Computed values

Si0.5Ge0.5(100)-(2×1), with one Cl on each dimer atom versus amorphous SiO2 with 4.1 OH per nm², initial uptake of methylsilane with no inhibitor, precursor at 10 Pa
functional: transition-state theory on rev-vdW-DF2//r²SCAN+rVV10 (no better than guessing on published processes)
remark: this method missed its lab check on sticking probabilities; first steps on ideal surfaces, not a film's selectivity; one patch of a glass that a learned potential made; the limits are for a further step that takes 1 s or no time; the slab has a lower form; this approach missed its lab check on selectivity
lower limit of the log10 uptake rate ratio (Cl-terminated SiGe to SiO₂) at 400 °C: -9.1
lower limit of the log10 uptake rate ratio (Cl-terminated SiGe to SiO₂) at 500 °C: -9.6
lower limit of the log10 uptake rate ratio (Cl-terminated SiGe to SiO₂) at 600 °C: -9.9
upper bound on log10 of the uptake rate ratio of Cl-terminated SiGe to SiO₂ at 400 °C: 0.3
upper bound on log10 of the uptake rate ratio of Cl-terminated SiGe to SiO₂ at 500 °C: 0.3
upper bound on log10 of the uptake rate ratio of Cl-terminated SiGe to SiO₂ at 600 °C: 0.4